DFT results

[PBEsol] TaW₃ (Pm3̄n, cubic), +2% (110) biaxial strain: D(E) averaged from about 0.2 eV below to about 0.2 eV above E_F = 0.675 states/eV per atom, ΔE vs. the undeformed cell = 15.90 meV/atom, mean biaxial stress (tension positive) = 7.769 GPa
[optB88-vdW] HfZrTiN₃ (P3m1, trigonal), -1.2% (0001) biaxial strain: D(E) averaged from about 0.2 eV below to about 0.2 eV above E_F = 0.348 states/eV per atom
[LDA] PdMoTe₄ (P3̄m1, trigonal), pressure: 1 GPa: D(E) averaged from about 0.2 eV below to about 0.2 eV above E_F = 0.622 states/eV per atom
[PBE] Ti₂InS₃ (P3̄m1, trigonal): D(E) averaged from about 0.2 eV below to about 0.2 eV above E_F = 0.574 states/eV per atom
[r²SCAN+rVV10] PbCdSSe (Amm2): D(E) averaged from about 0.2 eV below to about 0.2 eV above E_F = 0.079 states/eV per atom
[SCAN] delta′-niobium(III) nitride (P6₃/mmc, hexagonal), -1% (101̄0) biaxial strain: D(E) averaged from about 0.2 eV below to about 0.2 eV above E_F = 0.175 states/eV per atom, mean magnitude of the group velocity on the Fermi surface = 4.870 10⁵ m/s, ΔE vs. the undeformed cell = 3.723 meV/atom, mean biaxial stress (tension positive) = -7.198 GPa
[PBE] Nb4N5 (I4/m), -1.5% biaxial strain in the (100) plane: D(E) averaged from about 0.2 eV below to about 0.2 eV above E_F = 0.214 states/eV per atom, ΔE vs. the undeformed cell = 11.15 meV/atom, mean biaxial stress (tension positive) = -10.54 GPa
[LDA] HfNb₄N₅ (I4/mmm, tetragonal), +1.5% strain applied along the [001] axis: D(E) averaged from about 0.2 eV below to about 0.2 eV above E_F = 0.366 states/eV per atom
[PBEsol] TiVMnNi (P4mm, tetragonal): D(E) averaged from about 0.2 eV below to about 0.2 eV above E_F = 1.256 states/eV per atom, mean magnitude of the group velocity on the Fermi surface = 2.215 10⁵ m/s
[MS2] Ti3AlC (Pm-3m): D(E) averaged from about 0.2 eV below to about 0.2 eV above E_F = 0.543 states/eV per atom
[WC] CuGaCd (Pmmm, orthorhombic), -2.25% (001) biaxial strain: D(E) averaged from about 0.2 eV below to about 0.2 eV above E_F = 0.295 states/eV per atom, mean magnitude of the group velocity on the Fermi surface = 10.93 10⁵ m/s
[PBE] TaSbBr, atomically thin sheet, cell parameters taken from TaAsBr: D(E) averaged from about 0.2 eV below to about 0.2 eV above E_F = 1.283 states/eV per atom
[PBE+U+D3(BJ)] Cu₂CdSnO₄ (P3̄m1, trigonal), pressure: 4 GPa: D(E) averaged from about 0.2 eV below to about 0.2 eV above E_F = 0.523 states/eV per atom, max. atomic spin moment m_s = 0.003 μB
[PBEsol] B33 ZrNi (Cmcm, orthorhombic), -2.4% (001) biaxial strain: D(E) averaged from about 0.2 eV below to about 0.2 eV above E_F = 0.747 states/eV per atom, mean magnitude of the group velocity on the Fermi surface = 2.817 10⁵ m/s, ΔE vs. the undeformed cell = 10.26 meV/atom, mean biaxial stress (tension positive) = -4.008 GPa
[SCAN] TiN (titanium(III) nitride): D(E) averaged from about 0.2 eV below to about 0.2 eV above E_F = 0.405 states/eV per atom
[PBE] rock-salt hafnium(IV) carbide (Fm3̄m, cubic), +3% (110) biaxial strain: D(E) averaged from about 0.2 eV below to about 0.2 eV above E_F = 0.142 states/eV per atom, ΔE vs. the undeformed cell = 34.33 meV/atom, mean biaxial stress (tension positive) = 14.35 GPa